Crystal	Space group	System	Theory	Remark	Result
W$_{2}$MoSe$_{9}$	Cmmm	-	GGA-PBEsol	-	V/N 32 Å3/atom
manganese disulphide	-	sheet	LDA	not the ground state	WF 5.8 eV